Simulation summary

HSE predicts that Cd3O2S (space group Cc) has a computed band-gap energy of 1.15 eV. G0W0 with spin-orbit coupling predicts that monoclinic Mg2BaSi2O7 (space group C2/c, #15) has a computed band-gap energy of 7.96 eV. HSE predicts that cubic Ga4As3N (space group P-43m, #215) has a computed band-gap energy of 0.00 eV. HSE predicts that LiPr2(CN2)2F3 (space group C2/c) (remark: 4f levels left out) has a computed band-gap energy of 4.96 eV. HSE predicts that orthorhombic YLaO3 (space group Pnma, #62) has a computed band-gap energy of 6.34 eV. r²SCAN+rVV10 gives Ca3As4 (space group Fdd2) a computed band-gap energy of 0.68 eV. DD-RSH-CAM with spin-orbit coupling gives hexagonal scandium gallium oxide (ScGaO3) (space group P63cm, #185) a computed band-gap energy of 6.18 eV. G0W0 with spin-orbit coupling predicts that monoclinic PdGeS3 (space group C2/m, #12) has a computed band-gap energy of 2.25 eV. HSE gives ε-VO5P (space group Cc, #9) a computed band-gap energy of 3.30 eV. HSEsol gives orthorhombic barium indium oxide (Ba4In6O13) (space group Iba2, #45) a computed band-gap energy of 1.68 eV. HSE gives In4GeSb2Te (space group I-42m) a computed band-gap energy of 0.38 eV. DD-r²SCANH with spin-orbit coupling predicts that tetragonal magnesium beryllium selenide (MgBeSe2) (space group I-42d, #122) has a computed band-gap energy of 4.21 eV. r²SCAN+rVV10 gives cubic SiAs4S8 (space group F-43m, #216) a computed band-gap energy of 1.16 eV. G0W0 with spin-orbit coupling predicts that Li3Mg5GeSb3 (space group R3m) has a computed band-gap energy of 1.36 eV. HSE gives orthorhombic sodium beryllium selenide (Na2BeSe2) (space group Ibam, #72) a computed band-gap energy of 3.91 eV. HSE gives trigonal Mg2O3H2 (space group P-3m1, #164) a computed band-gap energy of 5.82 eV. HSE gives monoclinic gallium tin iodide (Ga2SnI8) (space group C2/m, #12) a computed band-gap energy of 2.53 eV. HSEsol predicts that TlSr8Cu15O16 (space group C2/m) has a computed band-gap energy of 2.22 eV. r²SCAN predicts that orthorhombic Ca-Ho-Cd compound CaHoCd4 (space group Immm, #71) (remark: 4f levels left out) has a computed band-gap energy of 0.00 eV. r²SCAN+rVV10 gives spinel Cu2GeO4 (space group I41/amd) a computed band-gap energy of 1.60 eV. B3LYP gives monoclinic Cd11VC12N24 (space group C2/m, #12) a computed band-gap energy of 2.51 eV. HSE predicts that orthorhombic yttrium aluminum tungsten oxide (Y11Al20WO48) (space group F222, #22) has a computed band-gap energy of 2.21 eV. Experimentally, Nb2Hg2O7 (Fd-3m) has a band gap of 1.8 eV (n-type electrode). DD-r²SCANH with spin-orbit coupling predicts that Nb2Hg2O7 pyrochlore has a computed band-gap energy of 2.10 eV. DD-RSH-CAM with spin-orbit coupling predicts that tetragonal Zn4Se3S (space group I-42m, #121) has a computed band-gap energy of 3.13 eV. evGW0 gives wurtzite MgS (space group P63mc) a computed band-gap energy of 5.82 eV. r²SCANh gives triclinic Ag16GeSi7S24 (space group P1, #1) a computed band-gap energy of 2.41 eV. r²SCAN gives monoclinic Co-Pt compound Co5Pt7 (space group Cm, #8) a computed band-gap energy of 0.00 eV. HSE predicts that Cu2ZrSe3 (space group C2/m) has a computed band-gap energy of 0.99 eV. HSE06+D3 predicts that CuIn3P2Te2 (space group P-4m2) has a computed band-gap energy of 0.98 eV. HSE06+D3 gives monoclinic AlCuTeSe (space group Cc, #9) a computed band-gap energy of 2.41 eV. DD-r²SCANH with spin-orbit coupling gives monoclinic In2Ag2TeS3 (space group C2, #5) a computed band-gap energy of 1.49 eV. As measured, Gd2SnSe5 (phase not stated) has an optical gap of 1.7 eV. HSE gives Gd2SnSe5 (space group Pbam) a computed band-gap energy of 0.07 eV.